Computed values

We ran r2SCAN+rVV10 on 2L-CuBiP2Se6 (SG 148) and found that its normal stiffness Kn is 44.4 GPa/nm, its shear stiffness per unit area is 14.2 GPa/nm and its interlayer gap d_gap (nucleus to nucleus) is 3.21 Å.

We ran r2SCAN+rVV10 on the black phosphorus bilayer (remark: this method failed a lab check: normal stiffness) and found that its normal stiffness Kn is 81.5 GPa/nm.

When bilayer InGeTe3 is calculated with r2SCAN+rVV10, the normal stiffness Kn is 39.0 GPa/nm, the shear stiffness per unit area is 12.2 GPa/nm and the interlayer gap d_gap (nucleus to nucleus) is 3.43 Å.

When BL HgPSe3 is calculated with r2SCAN+rVV10, the normal stiffness Kn is 47.7 GPa/nm, the shear stiffness per unit area is 10.5 GPa/nm and the interlayer gap d_gap (nucleus to nucleus) is 2.52 Å.

When BL TiVSe4 is calculated with r2SCAN+rVV10, the normal stiffness Kn is 65.5 GPa/nm, the shear stiffness per unit area is 23.6 GPa/nm and the interlayer gap d_gap (nucleus to nucleus) is 3.04 Å.

When BL Nb2CuSe4 is calculated with r2SCAN+rVV10, the normal stiffness Kn is 73.4 GPa/nm, the shear stiffness per unit area is 10.6 GPa/nm and the interlayer gap d_gap (nucleus to nucleus) is 3.15 Å.

We ran r2SCAN+rVV10 on bilayer CuInP2Se6 and found that its normal stiffness Kn is 54.2 GPa/nm, its shear stiffness per unit area is 16.1 GPa/nm and its interlayer gap d_gap (nucleus to nucleus) is 3.25 Å.

We ran r2SCAN+rVV10 on bilayer BiI3 (remark: this method failed a lab check: normal stiffness) and found that its normal stiffness Kn is 31.0 GPa/nm.

When BL Pd5AlI2 is calculated with r2SCAN+rVV10 (remark: this method failed a lab check: normal stiffness), the normal stiffness Kn is 47.8 GPa/nm.

When BL GaTe is calculated with r2SCAN+rVV10, the normal stiffness Kn is 29.1 GPa/nm, the shear stiffness per unit area is 15.5 GPa/nm and the interlayer gap d_gap (nucleus to nucleus) is 2.24 Å.